Computed values

Calculations on the (11-20) face of BrCa2Sb in P-6m2, hexagonal (7.9 Å film) with DFT-PBEsol yield an E_vac − E_CBM of 2.75 eV.